crystal, space group, case, functional, remark, result
(0001)-oriented wurtzite Al0.67Sc0.33N between shorted (111)-oriented aluminum electrodes, -, "8 cation planes thick, ordered alloy with zigzag chains of the rarer cation, fcc Al strained to fit the film, abrupt single-domain model, with 1 N added for each outermost cation at its top interface, polarized away from the top interface", PBEsol on r2SCAN+rVV10 geometries, not checked against measurements; an electrode reconstructed; an electrode reconstructed in the reference capacitor, change in electron barrier height at the top interface relative to the stoichiometric interface 0.46 eV
gaseous MoOCl(NEt2), -, name: chloro(diethylamido)oxomolybdenum, B2GP-PLYP-D3(BJ)//ωB97X-D3(BJ), not checked against measurements; a ground state's spin is unsure; spin-contaminated, adiabatic ionization energy 7.28 eV
amorphous In-Ga-Zn-O (In:Ga:Zn = 5:1:3), -, "O atom (neighbours Zn at 1.98 Å (which has 6 O), In at 2.07 Å (6 O), In at 2.11 Å (6 O)), defect-free, quenched sample 1, 1 eV broadening, energy scale calibrated to ZnO's measured peak", r2SCAN with half a core hole, not checked against measurements; a learned potential made the glass, "maximum cross-section σ_max of the 1st of 5 O K-edge absorption peaks 0.90 Mb; σ_peak (O K-edge, 2nd of 5 peaks) 0.76 Mb; O K-edge absorption cross section at the 3rd of 5 peaks 0.76 Mb; O K-edge XAS peak cross-section (peak 4 of 5) 0.73 Mb; O K-edge XAS peak cross-section (peak 5 of 5) 0.76 Mb"
a-In-Zn-O (cation ratio In:Zn = 1:1), -, "H atom (neighbours Zn at 1.63 Å (which has 3 O), Zn at 1.76 Å (3 O); nearest O at 2.66 and 2.71 Å) at an O vacancy holding one H (charge +1; as H on metal; the missing O was bonded to 1 In and 3 Zn; nearest metals Zn at 1.9 Å, Zn at 2.0 Å, Zn at 2.1 Å, Zn at 2.7 Å and In at 3.0 Å)", r²SCAN, "such values missed their lab check, which had only other elements; a learned potential made the glass; includes a lasting rearrangement of the glass", electric quadrupole coupling constant C_Q of the ²H nucleus 0.071 MHz; ηQ 0.23
a free-standing (100) film of 6 cation layers cut from polar orthorhombic (Pca21) Hf0.5Zr0.5O2, -, "polar axis c, Hf and Zr in alternate planes, 1×2 cell, bare, doped with 1 La for Hf and 1 interstitial H per 51 Å² cell, dopants in the middle layers", LDA on r2SCAN+rVV10 geometries, not checked against measurements, "solution energy with chemical potentials set by H2O, hexagonal La2O3 and monoclinic HfO2 0.232 eV per La"
gaseous LuI3, -, name: lutetium triiodide, ωB97M-V//ωB97X-D3(BJ), -, contribution of iodine 5p atomic orbitals to the molecular orbital that loses an electron on vertical ionization 99 %; root-mean-square orbital radius r_rms of the electron removed by vertical ionization 3.0 Å
one Mo atom on unsupported 1H-MoS2 monolayer with three S columns removed around a single ring, -, -, rev-vdW-DF2 on r2SCAN+rVV10 geometries, not checked against measurements; leaving the opening costs more, cross-layer diffusion barrier starting at the landing site 1.78 eV
gaseous MgF2, -, name: magnesium difluoride, binary-encounter-Bethe (BEB) theory on Hartree-Fock orbitals with an ωB97M-V threshold, "not checked against measurements; its ionization threshold is unsure; may be too high, from the shift of the highest orbital", "k_ion (Maxwellian electrons, kBT = 2 eV) 3.2e-17 m³/s; k_ion (Maxwellian electrons, kBT = 3 eV) 4.1e-16 m³/s; k_ion (Maxwellian electrons, kBT = 5 eV) 3.8e-15 m³/s; k_ion (Maxwellian electrons, kBT = 10 eV) 2.5e-14 m³/s"
reaction Mo((CH3)3CN)2Cl2* → Mo((CH3)3CN)2Cl* + Cl* on Mo(110), -, -, rev-vdW-DF2, it probably has a faster way to split; an earlier saddle may be higher, "Mo–Cl distance in the transition state, breaking bond 3.83 Å; imaginary frequency of the transition state (magnitude, rigid slab) 37 1/cm; q_Bader(ads) at the TS -2.32 e; ZPVE correction to the forward barrier height -0.05 eV"
monoclinic hafnium oxide, "P2_1/c, monoclinic", "oxygen-site selenium, on the O site with 3 Hf neighbours at a mean 2.08 Å, net spin 0 μB at charge +6 and 1 μB at charge +5, in a metastable form at charge +5", HSE, "it has rearranged away from the named sites; one charge is never the lowest (negative U); an unsure charge correction; the host also self-traps holes; such barriers missed their lab check, and real ones can be far lower", classical hole capture barrier at charge +5 from the configuration coordinate diagram 0.01 eV; hole capture barrier from Marcus theory (initial charge state +5) 0.00 eV
gas-phase reaction La(NEtMe)3 → La(NHMe)(NEtMe)2 + C2H4, -, -, ωB97M-V//PBE0-D3(BJ), not checked against measurements, "enthalpy of reaction at 298 K 83.4 kJ/mol; free energy change ΔG for the reaction at 298 K, 1 bar 33 kJ/mol; free energy change ΔG for the reaction at 500 K, 1 bar -4 kJ/mol; free energy change ΔG for the reaction at 700 K, 1 bar -40 kJ/mol"
MnCl2(10-14), -, "reaction Mn(CH3)2* → Mn vacancy + Mn(CH3)2(g) at a top Mn atom (originally bonded to 5 Cl), 1.58 nm² cell", rev-vdW-DF2//r2SCAN+rVV10, not checked against measurements; a state may be metastable, energy change on desorption of the etch product 1.53 eV
Ir adlayer on the mixed Al/Ir-terminated IrAl(110) surface, -, 1.02 nm² cell, r2SCAN+rVV10//rev-vdW-DF2, not checked against measurements; lies above a mixture of thinner and denser layers in rev-vdW-DF2, "average formation energy per adsorbed species at 3.9 per square nanometre, referred to solid iridium 1.25 eV; average formation energy per adsorbed species at 5.9 per square nanometre, referred to solid iridium 1.22 eV; average formation energy per adsorbed species at 7.8 per square nanometre, referred to solid iridium 0.88 eV; average formation energy per adsorbed species at 9.8 per square nanometre, referred to solid iridium 0.78 eV; average formation energy per adsorbed species at 11.7 per square nanometre, referred to solid iridium 0.62 eV; average formation energy per adsorbed species at 13.7 per square nanometre, referred to solid iridium 0.49 eV"
gaseous Fe(allyl)2, -, name: bis(allyl)iron, ωB97X-D3(BJ), -, min. Fe-C distance (centre to ligand) 2.021 Å; longest Fe–C distance from the central atom to a ligand 2.054 Å; allyl-Fe-allyl angle 172 degrees
gas-phase ion-pair formation e⁻ + ScEtCl2 → ScCl2⁻ + C2H5⁺ + e⁻, -, -, PBE0-D3(BJ)//ωB97X-D3(BJ), not checked against measurements, thermochemical reaction threshold ΔE(0 K) 9.56 eV
o-Hf0.5Zr0.5O2 layer with TiN(111) contacts on both sides and a surplus of 5.6 O atoms per nm², -, Zr atom (bonded to 8 O at 2.12 to 2.36 Å; 5.0 Å into the orthorhombic Hf0.5Zr0.5O2 from the electrode's outer plane that the polarization points towards) in a stack, r²SCAN, one small model of the interface; the oxide has a head-to-head domain wall, ground-state atoms-in-molecules (AIM) charge on Zr 2.66 e
"reaction of adsorbed N,N'-dimethylacetamidinate with adsorbed CH3OH to give adsorbed N,N'-dimethylacetamidine and adsorbed CH3O on Ir(111)", -, "HMe-amd: N,N'-dimethylacetamidine, Me-amd: N,N'-dimethylacetamidinate", harmonic transition-state theory on r2SCAN+rVV10//rev-vdW-DF2, the same calculation in rev-vdW-DF2 missed its lab check on barriers, "log10 of the forward rate constant in s⁻¹ at 200 °C, per site at unit coverages 8.4; log10 of the forward rate constant in s⁻¹ at 300 °C, per site at unit coverages 8.9; log10 of the forward rate constant in s⁻¹ at 400 °C, per site at unit coverages 9.3"
β-silicon nitride, "P6_3/m, hexagonal", "hydrogen interstitial defect complexed with silicon-site phosphorus, charge 0, atom: N with 1 H at 1.01 Å and 2 Si at 1.69 Å, 1.0 Å from the defect", PBEsol ΔSCF on r2SCAN geometries, such values missed their lab check, ΔEB(N 1s) relative to the same site in the perfect lattice -0.19 eV; N 1s BE shift referenced to the mean over N sites in the pristine host -0.48 eV
first transition state in the aqueous cleavage of the Si-O bond of Si(CH3)2(OH)-OSiH3 (a cluster model of a low-k organosilicate) by water (helped by H3PO4), -, "3 further explicit waters, etchant at 1 mol/L, associative path; at this point: Si-O forms and 2 H transfers", B3LYP-D4/C-PCM, -, distance between the central Si and the leaving O 1.886 Å; absolute value of the imaginary frequency 424 1/cm; interatomic distance r(Si-O) for the developing bond 2.056 Å; angle of the bond being formed to the leaving-group bond 173 deg
vacuum-separated Hf0.5Zr0.5O2 (011) slab containing 12 cation layers and constructed from the monoclinic structure (space group P21/c), -, "Hf and Zr in alternate planes, bare", PBEsol on r2SCAN+rVV10 geometries, not checked against measurements, surface energy σ (mean of both faces) 1.56 J m-2; relative energy with the bulk monoclinic (P21/c) phase set to zero 304.8 meV per cation; absolute vacuum-level difference between the two surfaces 0.02 eV
amorphous In-Ga-Zn-O (In:Ga:Zn = 1:1:4), -, "O atom (neighbours Zn at 1.94 Å (which has 4 O), Zn at 1.97 Å (4 O), Zn at 2.13 Å (4 O), In at 2.13 Å (6 O)), defect-free, quenched sample 1, 1 eV broadening, energy scale calibrated to ZnO's measured peak", r2SCAN with a full core hole, not checked against measurements; a learned potential made the glass, "maximum cross-section σ_max of the 1st of 3 O K-edge absorption peaks 1.00 Mb; σ_peak (O K-edge, 2nd of 3 peaks) 0.91 Mb; O K-edge absorption cross section at the 3rd of 3 peaks 0.45 Mb"
uncoated TiN(100) substrate, -, "ordered monolayer of the amine C18H39N (R-NH2 → RNH2*, R = octadecyl), 3.74 molecules per nm², 1 per cell", r2SCAN+rVV10 on rev-vdW-DF2 geometries, not checked against measurements, energy of reaction per attached molecule starting from the unfunctionalised substrate and the gas (negative if downhill) -2.46 eV; substrate workfunction (WF) before SAM deposition 2.80 eV
clean Si(001)-(2×1) under −3.0% biaxial strain, -, "reaction Sn (second layer) + Si (top layer) → Sn (top layer) + Si (second layer) (direct exchange between the top two layers; the two bonded atoms swap places directly, with no adatom or vacancy to help), 2.22 nm² cell", RPBE//r2SCAN+rVV10, not checked against measurements, forward activation energy 0.91 eV; reverse activation barrier Ea(rev) 1.80 eV
gas-phase ion-pair formation e⁻ + SnEt2Cl2 → SnEtCl2⁻ + C2H5⁺ + e⁻, -, -, B2GP-PLYP-D3(BJ)//ωB97X-D3(BJ), not checked against measurements, thermochemical reaction threshold ΔE(0 K) 7.68 eV